{"formula": "a-In-Zn-O (cation ratio In:Zn = 1:3)", "case": "O atom (neighbours Zn at 1.84 Å (which has 3 O), Zn at 1.94 Å (4 O), Zn at 1.96 Å (4 O), Zn at 2.24 Å (4 O); 3.4 Å from the defect) at an O vacancy holding one H (charge +1; as H on metal; the missing O was bonded to 4 Zn; nearest metals Zn at 1.9 Å, Zn at 2.0 Å, Zn at 2.1 Å, Zn at 2.7 Å and Zn at 3.4 Å)", "xc": "LAK ΔSCF on r2SCAN geometries", "remark": "not checked against measurements; a learned potential made the glass; without the cell's charged background, about 0.2 eV higher per unit of positive charge", "core-electron binding energy shift ΔCEBE of O 1s from the O mean in the defect-free film [eV]": 0.38}
{"formula": "a-In–Ga–Zn–O with cation ratio In:Ga:Zn = 1:1:4", "case": "O atom (neighbours Zn at 1.94 Å (which has 4 O), Zn at 1.98 Å (4 O), Zn at 2.01 Å (4 O), Zn at 2.17 Å (5 O); 2.06 Å from the defect) at an O vacancy (charge +2; the missing O was bonded to 4 Zn; nearest metals Zn at 1.9 Å, Zn at 2.0 Å, Zn at 2.2 Å, Zn at 2.5 Å and Zn at 3.4 Å)", "xc": "HSE06 ΔSCF on r2SCAN geometries", "remark": "not checked against measurements; a learned potential made the glass; includes a lasting rearrangement of the glass; without the cell's charged background, about 0.2 eV higher per unit of positive charge", "core-electron binding energy shift ΔCEBE of O 1s from the O mean in the defect-free film [eV]": -0.03}
{"formula": "W(110)/a-SiO2/W(110) stack with 1.8 extra O atoms per nm²", "case": "O atom (bonded to 1 Si at 1.60 Å and 1 La at 2.20 Å with an angle of 137°; bonded to the added La; 4.5 Å into the amorphous SiO2 from the electrode's outer plane) at La on Si's site (3.0 Å into the amorphous SiO2 from the electrode's outer plane) in a stack", "xc": "r2SCAN ΔSCF", "remark": "atoms' shifts narrowly missed their lab check; one small model of the interface; the stack has a lower, rebuilt form; includes a wider rearrangement of the stack; atoms move off their sites; the shift's zero is unsure by a few tenths of an eV", "O 1s binding energy shift with respect to the average in defect-free amorphous SiO2 at 3–5.5 Å from the metal [eV]": -1.91}
{"formula": "amorphous InGaZnO4 with an amorphous Al2O3 overlayer", "case": "O atom (bonded to 3 Ga at 1.87 to 1.95 Å; 3.5 Å from the defect's centre; 3.9 Å into the amorphous InGaZnO4 from the interface) at N on O's site with added H (charge 0; 0.7 Å into the amorphous InGaZnO4 from the interface) in a stack", "xc": "r2SCAN ΔSCF on HSE06 geometries", "remark": "atoms' shifts narrowly missed their lab check; one small model of the interface; includes a wider rearrangement of the stack", "O 1s chemical shift from the average binding energy in the bulk-like region of the amorphous InGaZnO4 in the absence of the defect [eV]": 0.50}
{"formula": "amorphous In-Ga oxide (In:Ga = 2:1)", "case": "O atom (neighbours In at 2.09 Å (which has 5 O), In at 2.12 Å (5 O), Ga at 2.16 Å (5 O), In at 2.21 Å (5 O); 2.86 Å from the defect) at interstitial H (charge -1; as H on metal; nearest metals In at 2.0 Å, In at 2.0 Å, Ga at 3.0 Å, Ga at 3.2 Å and In at 3.5 Å)", "xc": "LAK ΔSCF on r2SCAN geometries", "remark": "not checked against measurements; a learned potential made the glass; usually not the lowest form at this charge; includes a lasting rearrangement of the glass; without the cell's charged background, about 0.2 eV higher per unit of positive charge", "core-electron binding energy shift ΔCEBE of O 1s from the O mean in the defect-free film [eV]": 0.26}
{"formula": "HfO2/SiO2 on a (001)-oriented silicon substrate", "case": "O atom (bonded to 2 Si at 1.60 Å with an angle of 152°; 2.6 Å from the defect's centre; 2.9 Å into the amorphous SiO2 from the SiO2/HfO2 interface nearest the channel's upper face) at interstitial O (charge 0; 1.1 Å into the amorphous SiO2 from the Si/SiO2 interface at the channel's upper face) in a stack", "xc": "PBEsol ΔSCF on HSE06 geometries", "remark": "atoms' shifts narrowly missed their lab check; one small model of the interface; atoms move off their sites", "O 1s binding energy shift with respect to the average peak position within the amorphous SiO2 on top of the channel without the defect [eV]": -0.03, "initial-state term of the O 1s binding-energy shift relative to the average line in the amorphous SiO2 on the channel's top face without the defect [eV]": -0.21, "final-state (screening) part of the O 1s shift relative to the mean line inside the amorphous SiO2 on the channel's upper face without the defect [eV]": 0.18}
{"formula": "a-Ga-Zn-O (cation ratio Ga:Zn = 5:1)", "case": "O atom (of a hydroxyl; neighbours Ga at 1.91 Å (which has 5 O), Ga at 1.95 Å (3 O); H at 1.007 Å; 1.01 Å from the defect) at interstitial H (charge -1; as a hydroxyl; nearest metals Ga at 2.4 Å, Ga at 2.5 Å, Ga at 2.6 Å, Ga at 2.6 Å and Ga at 2.9 Å)", "xc": "LAK ΔSCF on r2SCAN geometries", "remark": "a learned potential made the glass; metals trap two of the electrons; includes a lasting rearrangement of the glass; without the cell's charged background, about 0.2 eV higher per unit of positive charge", "core-electron binding energy shift ΔCEBE of O 1s from the O mean in the defect-free film [eV]": 1.05}
{"formula": "α-Al2O3", "sg": "No. 167", "case": "Ca-Hf pair (Ca_Al–Hf_Al), charge -2, atom: O with 2 Al at 1.82 Å, 1 Ca at 2.08 Å and 1 Hf at 2.09 Å, 2.1 Å from the defect", "xc": "HSE06 ΔSCF on r2SCAN geometries", "remark": "such values missed their lab check", "O 1s binding energy shift with respect to the pristine bulk [eV]": -1.97}
{"formula": "A-type La2O3", "case": "substitutional Cu impurity at the La site (Cu_La), charge 0, atom: O with 1 Cu at 1.90 Å and 5 La at 2.67 to 3.25 Å, 1.9 Å from the defect", "xc": "PBEsol ΔSCF on r2SCAN geometries", "remark": "such values missed their lab check", "O 1s core-level shift relative to the same site in the perfect crystal [eV]": 0.58, "ΔEB(O 1s) relative to the perfect-crystal O site average [eV]": 0.32}
{"formula": "amorphous In-Zn oxide (In:Zn = 2:1)", "case": "O atom (neighbours In at 2.10 Å (which has 5 O), In at 2.11 Å (5 O), In at 2.14 Å (5 O); 2.44 Å from the defect) at an O vacancy holding two H (charge 0; as two H on metals; the missing O was bonded to 4 In; nearest metals In at 2.1 Å, In at 2.3 Å, In at 2.4 Å, In at 2.8 Å and Zn at 3.7 Å)", "xc": "r2SCAN ΔSCF", "remark": "not checked against measurements; a learned potential made the glass", "core-electron binding energy shift ΔCEBE of O 1s from the O mean in the defect-free film [eV]": -0.27}
{"formula": "monoclinic ZrO2", "sg": "No. 14", "case": "La-H pair (La_Zr–H_i), charge 0, atom: O with 1 H at 0.98 Å, 2 Zr at 2.20 Å, 1 La at 2.46 Å and 1 O at 2.55 Å, 1.0 Å from the defect", "xc": "HSE06 ΔSCF on r2SCAN geometries", "remark": "such values missed their lab check", "O 1s core-level shift relative to the same site in the perfect crystal [eV]": 1.84, "ΔEB(O 1s) relative to the perfect-crystal O site average [eV]": 1.59}
{"formula": "hydroxylated wurtzite ZnO(0001) (5.6 bridging OH/nm²)", "case": "O atom (in C9H21O3Ti; bonded to C and Ti; one of 2 alike) of the adsorbed product of the step O-H* + Ti(OiPr)4 → O-Ti(OiPr)3* + iPrOH, coverage 0.92 per nm²", "xc": "PBEsol ΔSCF on r2SCAN+rVV10 geometries", "remark": "not checked against measurements; the slab has an unscreened polarization field; the product may have lower forms", "O 1s XPS binding-energy shift w.r.t. O bonded to C and Ti in gas-phase Ti[OCH(CH3)2]4 [eV]": -2.98}
{"formula": "clean (-111) face of HfO2 in the monoclinic phase", "case": "O atom (in C2F3O2; bonded to C, and to Hf of the surface; one of 2 alike) of reacted CF3COOH (split into C2F3O2 (on Hf) and H (on O)), coverage 0.76 per nm²", "xc": "r2SCAN ΔSCF on r2SCAN+rVV10 geometries", "remark": "not checked against measurements; other products may be lower", "O 1s XPS chemical shift referenced to the O atom bonded to C in the free CF3COOH molecule [eV]": -1.75, "initial-state contribution to the O 1s core-level shift relative to O bonded to C in gas-phase CF3COOH [eV]": 0.12, "screening contribution to the O 1s binding energy shift with respect to O bound to C in gaseous CF3COOH [eV]": -1.87}
{"formula": "a-In–Ga–Zn–O with cation ratio In:Ga:Zn = 10:1:1", "case": "O atom (neighbours Ga at 1.84 Å (which has 4 O), Zn at 1.87 Å (4 O), In at 2.12 Å (5 O); 3.91 Å from the defect) at an O vacancy holding one H (charge -1; as H on metal; the missing O was bonded to 2 In and 1 Ga; nearest metals In at 1.6 Å, In at 2.1 Å, Ga at 2.4 Å, Zn at 3.6 Å and In at 3.9 Å)", "xc": "r2SCAN ΔSCF", "remark": "not checked against measurements; a learned potential made the glass; it may ionize in a larger cell; metals trap two of the electrons, and in HSE06 such forms are almost never as stable as charge +1; without the cell's charged background, about 0.2 eV higher per unit of positive charge", "core-electron binding energy shift ΔCEBE of O 1s from the O mean in the defect-free film [eV]": 0.05}
{"formula": "β-Si3N4(10-10) termination carrying 4.5 NH2 + 4.5 NH per nm²", "case": "O atom (in O2; bonded to O, and to Si of the surface; accepting an H bond from N) of reacted O3 (split into H2NO (with NH2 from the slab, with no bond to the surface) and O2 (on Si)), coverage 0.76 per nm²", "xc": "r2SCAN ΔSCF on r2SCAN+rVV10 geometries", "remark": "not checked against measurements; other products may be lower; less sure, as electrons probably drifted into a level that the hole pulls down", "O 1s binding energy shift relative to O bonded to O in gas-phase O3 [eV]": -4.89, "final-state contribution to the O 1s core-level shift relative to O bonded to O in gas-phase O3 [eV]": -2.38}
{"formula": "amorphous InGaZn4O7 with an amorphous Al2O3 overlayer", "case": "O atom (bonded to 2 Al at 1.85 to 1.98 Å and 2 Zn at 2.03 to 2.05 Å; 2.2 Å from the defect's centre; 0.3 Å into the amorphous Al2O3 from the interface) at an O vacancy (charge +2; 0.1 Å into the amorphous Al2O3 from the interface) in a stack", "xc": "HSE06 ΔSCF", "remark": "atoms' shifts narrowly missed their lab check; one small model of the interface; includes a wider rearrangement of the stack", "O 1s chemical shift from the average binding energy in the bulk-like region of the amorphous Al2O3 in the absence of the defect [eV]": 0.40}